DFT results

DFT (r2SCAN) predicts that Ca₂ScTaN₄ (P2/m, No. 10) has an electron density of states mass of 0.39 m_e, an effective density of conduction states at 300 K of 6.1e+18 per cm³, a distance to the next conduction band of 2.32 eV, a hole mass of 0.48 m_e, a hole density of states mass of 0.50 m_e and an effective density of valence states at 300 K of 9e+18 per cm³.
DFT (r2SCAN) predicts that Tl₂PbMnO₆ (R3, No. 146) has an electron density of states mass of 0.83 m_e, an effective density of conduction states at 300 K of 1.9e+19 per cm³, a distance to the next conduction band of its spin of 0.07 eV, a hole mass of 1.7 m_e, a hole density of states mass of 2.3 m_e and an effective density of valence states at 300 K of 8.7e+19 per cm³.
DFT (r2SCAN) predicts that Zr2Ni2GaBi (I-42d) has an electron density of states mass of 1.2 m_e, an effective density of conduction states at 300 K of 3.1e+19 per cm³, a distance to the next conduction band of 0.00 eV, a hole mass of 1.1 m_e, a hole density of states mass of 3.4 m_e and an effective density of valence states at 300 K of 1.6e+20 per cm³.
r²SCAN+U predicts that CsMoP2O7 (P21/c) has an electron density of states mass of 6.2 m_e, an effective density of conduction states at 300 K of 3.8e+20 per cm³, a distance to the next conduction band of its spin of 0.00 eV, a hole mass of 8.3 m_e, a hole density of states mass of 13 m_e and an effective density of valence states at 300 K of 1.2e+21 per cm³.
r²SCAN+rVV10 predicts that C₁₄H₃₈N₈NiO₁₂ (P1̄, No. 2) has an electron density of states mass of 8.2 m_e, an effective density of conduction states at 300 K of 5.9e+20 per cm³, a distance to the next conduction band of its spin of 0.07 eV, a distance to the conduction bottom of the other spin of 0.01 eV, a hole mass of 19 m_e and a hole density of states mass of 7.5 m_e.
r²SCAN+rVV10 gives ZnPdBr₆ (C2/m, No. 12) an electron density of states mass of 0.81 m_e, an effective density of conduction states at 300 K of 1.8e+19 per cm³, a distance to the next conduction band of 0.23 eV, a hole mass of 1.5 m_e, a hole density of states mass of 1.8 m_e and an effective density of valence states at 300 K of 6.3e+19 per cm³.
DFT (r2SCAN) predicts that LiCmO₂ (P2₁/c, No. 14) has an electron density of states mass of 0.88 m_e, an effective density of conduction states at 300 K of 2.1e+19 per cm³, a distance to the next conduction band of its spin of 0.47 eV, a hole mass of 7.7 m_e, a hole density of states mass of 7.3 m_e and an effective density of valence states at 300 K of 4.9e+20 per cm³.
r²SCAN+U gives Na₂TiVO₅ (Cmc2₁, No. 36) an electron density of states mass of 7.8 m_e, an effective density of conduction states at 300 K of 5.5e+20 per cm³, a distance to the next conduction band of its spin of 0.00 eV, a distance to the conduction bottom of the other spin of 0.41 eV, a hole mass of 8.3 m_e and a hole density of states mass of 9.3 m_e.
DFT (r2SCAN) gives spinel AgIn₅S₈ an electron density of states mass of 0.13 m_e, an effective density of conduction states at 300 K of 1.1e+18 per cm³, a distance to the next conduction band of 1.22 eV, a hole mass of 1.7 m_e, a hole density of states mass of 10 m_e and an effective density of valence states at 300 K of 8e+20 per cm³.
r²SCAN+U gives TlCrF4 (C2/c) an electron density of states mass of 3.3 m_e, an effective density of conduction states at 300 K of 1.5e+20 per cm³, a distance to the next conduction band of its spin of 0.77 eV, a hole mass of 4.8 m_e, a hole density of states mass of 8.5 m_e and an effective density of valence states at 300 K of 6.2e+20 per cm³.
r²SCAN+rVV10 gives YSb₃S₆ (P2₁/m, No. 11) an electron density of states mass of 1.1 m_e, an effective density of conduction states at 300 K of 2.9e+19 per cm³, a distance to the next conduction band of 0.40 eV, a hole mass of 1.1 m_e, a hole density of states mass of 1.6 m_e and an effective density of valence states at 300 K of 5.3e+19 per cm³.
r²SCAN+U predicts that MgNiP₂O₇ (P1̄, No. 2) has an electron density of states mass of 22 m_e, an effective density of conduction states at 300 K of 2.7e+21 per cm³, a distance to the next conduction band of its spin of 0.00 eV, a hole mass of 19 m_e, a hole density of states mass of 14 m_e and an effective density of valence states at 300 K of 1.3e+21 per cm³.
DFT (r2SCAN) predicts that Ba₆Cu₁₁F₃₄ (P1̄, No. 2) has an electron density of states mass of 15 m_e, an effective density of conduction states at 300 K of 1.5e+21 per cm³, a distance to the next conduction band of its spin of 0.00 eV, a hole density of states mass of 14 m_e, an effective density of valence states at 300 K of 1.3e+21 per cm³ and a distance to the next valence band of its spin of 0.08 eV.
r²SCAN+rVV10 gives C₁₂H₁₉NO₆ (P2₁, No. 4) an electron density of states mass of 5.1 m_e, an effective density of conduction states at 300 K of 2.9e+20 per cm³, a distance to the next conduction band of 0.24 eV, a hole mass of 4.1 m_e, a hole density of states mass of 5.3 m_e and an effective density of valence states at 300 K of 3.1e+20 per cm³.
DFT (r2SCAN) predicts that zircon-type TbVO₄ has an electron density of states mass of 1.2 m_e, an effective density of conduction states at 300 K of 3.2e+19 per cm³, a distance to the next conduction band of 0.63 eV, a hole mass of 4.3 m_e, a hole density of states mass of 6.4 m_e and an effective density of valence states at 300 K of 4.1e+20 per cm³.
r²SCAN+U+rVV10 predicts that CeFeCl₆ (C2/m, No. 12) has an electron density of states mass of 32 m_e, an effective density of conduction states at 300 K of 4.5e+21 per cm³, a distance to the next conduction band of its spin of 0.11 eV, a hole density of states mass of 24 m_e, an effective density of valence states at 300 K of 2.9e+21 per cm³ and a distance to the next valence band of its spin of 0.39 eV.
DFT (r2SCAN) predicts that SrAg₂SiF₈ (P2/m, No. 10) has an electron density of states mass of 0.61 m_e, an effective density of conduction states at 300 K of 1.2e+19 per cm³, a distance to the next conduction band of 2.76 eV, a hole mass of 16 m_e, a hole density of states mass of 14 m_e and an effective density of valence states at 300 K of 1.4e+21 per cm³.
r²SCAN+rVV10 predicts that C12H12CuN4O4 (C2/c) has an electron density of states mass of 6.5 m_e, an effective density of conduction states at 300 K of 4.2e+20 per cm³, a distance to the next conduction band of its spin of 0.00 eV, a distance to the conduction bottom of the other spin of 1.32 eV, a hole mass of 4.2 m_e and a hole density of states mass of 4.9 m_e.
DFT (r2SCAN) predicts that Tl₂Cu₂ZrS₄ (C2/m, No. 12) has an electron density of states mass of 0.72 m_e, an effective density of conduction states at 300 K of 1.5e+19 per cm³, a distance to the next conduction band of 0.93 eV, a hole mass of 1.1 m_e, a hole density of states mass of 2.3 m_e and an effective density of valence states at 300 K of 8.7e+19 per cm³.
DFT (r2SCAN) gives KBeP (Pnma) an electron density of states mass of 3.8 m_e, an effective density of conduction states at 300 K of 1.9e+20 per cm³, a distance to the next conduction band of 0.00 eV, a hole mass of 0.54 m_e, a hole density of states mass of 3.8 m_e and an effective density of valence states at 300 K of 1.8e+20 per cm³.
r²SCAN+U predicts that Y-type hexaferrite BaZnFe₆O₁₁ has an electron density of states mass of 2.7 m_e, an effective density of conduction states at 300 K of 1.1e+20 per cm³, a distance to the next conduction band of its spin of 0.00 eV, a distance to the conduction bottom of the other spin of 0.43 eV, a hole mass of 4.6 m_e and a hole density of states mass of 3.6 m_e.
DFT (r2SCAN) gives Al₂O₃ (R3m, No. 160) an electron density of states mass of 0.39 m_e, an effective density of conduction states at 300 K of 6e+18 per cm³, a distance to the next conduction band of 3.41 eV, a hole mass of 0.90 m_e, a hole density of states mass of 1.1 m_e and an effective density of valence states at 300 K of 2.8e+19 per cm³.
DFT (r2SCAN) predicts that CsLiBaF₄ (Cmcm, No. 63) has an electron density of states mass of 0.66 m_e, an effective density of conduction states at 300 K of 1.4e+19 per cm³, a distance to the next conduction band of 0.57 eV, a hole mass of 2.3 m_e, a hole density of states mass of 8.0 m_e and an effective density of valence states at 300 K of 5.7e+20 per cm³.
r²SCAN+U predicts that Ba₂CeReO₆ (C2/m, No. 12) has an electron density of states mass of 9.8 m_e, an effective density of conduction states at 300 K of 7.7e+20 per cm³, a distance to the next conduction band of its spin of 0.03 eV, a hole mass of 0.98 m_e, a hole density of states mass of 2.0 m_e and an effective density of valence states at 300 K of 6.9e+19 per cm³.
r²SCAN+rVV10 predicts that TlMnTiTe₃ (P2₁/m, No. 11) has an electron density of states mass of 3.3 m_e, an effective density of conduction states at 300 K of 1.5e+20 per cm³, a distance to the next conduction band of its spin of 0.00 eV, a hole mass of 1.5 m_e, a hole density of states mass of 3.5 m_e and an effective density of valence states at 300 K of 1.7e+20 per cm³.
DFT (r2SCAN) predicts that SrTi(AsO₄)₂ (C2/m, No. 12) has an electron density of states mass of 3.3 m_e, an effective density of conduction states at 300 K of 1.5e+20 per cm³, a distance to the next conduction band of 0.42 eV, a hole mass of 3.0 m_e, a hole density of states mass of 5.3 m_e and an effective density of valence states at 300 K of 3e+20 per cm³.
DFT (r2SCAN) predicts that NaBiWMoO₈ (I4̄, No. 82) has an electron density of states mass of 4.8 m_e, an effective density of conduction states at 300 K of 2.6e+20 per cm³, a distance to the next conduction band of 0.31 eV, a hole mass of 1.7 m_e, a hole density of states mass of 3.6 m_e and an effective density of valence states at 300 K of 1.7e+20 per cm³.
DFT (r2SCAN) predicts that Cu₂InVS₄ (Ama2, No. 40) has an electron density of states mass of 4.1 m_e, an effective density of conduction states at 300 K of 2.1e+20 per cm³, a distance to the next conduction band of 0.00 eV, a hole mass of 2.5 m_e, a hole density of states mass of 5.0 m_e and an effective density of valence states at 300 K of 2.8e+20 per cm³.
r²SCAN+U gives NiAu2InO6 (C2/c) an electron density of states mass of 6.5 m_e, an effective density of conduction states at 300 K of 4.2e+20 per cm³, a distance to the next conduction band of its spin of 0.00 eV, a hole mass of 2.2 m_e, a hole density of states mass of 6.1 m_e and an effective density of valence states at 300 K of 3.8e+20 per cm³.
DFT (r2SCAN) gives Ti(TeO₃)₂ (P2₁/c, No. 14) an electron density of states mass of 1.1 m_e, an effective density of conduction states at 300 K of 2.7e+19 per cm³, a distance to the next conduction band of 0.35 eV, a hole mass of 2.6 m_e, a hole density of states mass of 3.8 m_e and an effective density of valence states at 300 K of 1.9e+20 per cm³.
DFT (r2SCAN) predicts that SrPuO₂(SeO₃)₂ (P1̄, No. 2) has an electron density of states mass of 11 m_e, an effective density of conduction states at 300 K of 9.8e+20 per cm³, a distance to the next conduction band of its spin of 0.02 eV, a distance to the conduction bottom of the other spin of 0.33 eV, a hole mass of 7.6 m_e and a hole density of states mass of 6.3 m_e.
r²SCAN+U predicts that TaNbV₂O₆ (R3, No. 146) has an electron density of states mass of 6.2 m_e, an effective density of conduction states at 300 K of 3.8e+20 per cm³, a distance to the next conduction band of its spin of 0.37 eV, a hole mass of 3.5 m_e, a hole density of states mass of 5.5 m_e and an effective density of valence states at 300 K of 3.3e+20 per cm³.